Simulation summary

At the r2SCAN+U shifted to the HSE06 gap level, CuMn$_{5}$(PO$_{4}$)$_{4}$ (space group P2$_{1}$) shows a long-wavelength refractive index of 1.73, an electronic dielectric constant of 3.01, an optical constant n at 589 nm of 1.84, a Δn(λ → ∞) of 0.073, a birefringence at 589 nm of 0.157 and a direct optical absorption onset E$_{onset}$ at 1 μm⁻¹ of 2.24 eV.